DFT results

PBEsol predicts that a (100) film of CeCu2Si2 (~8 Å thick, outermost Ce replaced by Nd) has a work function of 3.90 eV.
r²SCAN predicts that the (001) facet of α-Np (slab thickness = 8.3 Å) has a work function of 2.81 eV.
r²SCAN gives the (110) facet of AsBa2 (space group Fm-3m) (slab thickness = 13.6 Å) a work function of 2.41 eV.
PBEsol predicts that the (100) facet of Ag3Hf (space group P4/nmm) (slab thickness = 4.8 Å) has a work function of 4.04 eV.
SG4 gives the (010) facet of CoSiZr (space group Pnma) (slab thickness = 3.8 Å) a work function of 4.02 eV.
LDA gives the (001) surface of Y3AlSe2 (space group Immm) (6.3 Å film) a work function of 3.30 eV.
r²SCAN predicts that the (001) surface of Nb11W (space group Immm) (9.8 Å film) has a work function of 3.58 eV.
HSE06 gives the (0001) facet of Cu3Mg3Y (space group P63/m) (slab thickness = 6.5 Å) a work function of 3.62 eV.
r²SCAN gives the (110) facet of AlMgPdPt (space group F-43m) (slab thickness = 17.4 Å) a work function of 4.44 eV.
HSE12s predicts that the (110) facet of CoFe (space group Pm-3m) (slab thickness = 4.0 Å) (remark: doubtful) has a work function of 4.67 eV.
HSE06 predicts that the (11-20) facet of Au3PdSn6 (space group P3m1) (slab thickness = 6.8 Å) has a work function of 4.37 eV.
r2SCAN+SOC predicts that the (001) facet of B12Zr (space group Fm-3m) (slab thickness = 7.4 Å) has a work function of 5.52 eV.
vdW-DF gives the (100) facet of Al2GaMg2 (space group P2/m) (slab thickness = 13.0 Å) a work function of 3.39 eV.
LDA gives a (001) film of Al2CoY (~14 Å thick, outermost Al replaced by Si) a work function of 4.32 eV.
r²SCAN predicts that the (10-10) surface of CoPdSn2 (space group P-3m1) (3.4 Å film) (remark: doubtful) has a work function of 4.34 eV.
rVV10 gives a sheet of Mo2S3Te (space group Pmc21) (3 layers) (remark: doubtful) a work function of 5.98 eV.